Ho4OsBr4 [C2/c]
functional: PBE
ρ: 7.43 g/cm³
E_compound − E_competing phases: -41 meV/atom

tetragonal Sc2TiAlGe [P4mm]
functional: PBE
ρ: 4.16 g/cm³
atomization energy per atom: 4.71 eV/atom
density of states at the Fermi energy: 0.94 per eV per atom